First-principles data

With ωB97X-D3(BJ), we obtain for gaseous InCl2(NSi2H6) (name: dichloro(disilylamido)indium) a zero-point energy of 1.621 eV. Calculations on a native Re interstitial (Reᵢ) in Re₂Al (space group I4/mmm) with RPBE (remark: not checked against measurements) yield an effective formation energy at 300 °C and exact stoichiometry of 7.65 eV.